Simulation summary

Al6As5P (space group No. 157) by PBE -> bulk modulus 70 GPa